First-principles data

When TiSiC2 [P3m1] is calculated with PET-OMAD-S (machine-learned potential), the elastic constant C44 is 65.66 GPa, the Poisson's ratio (Hill average) is 0.308, the longitudinal speed of sound in a polycrystal is 8.948 km/s, the transverse speed of sound in a polycrystal is 4.717 km/s and the elastic Debye temperature is 693.8 K.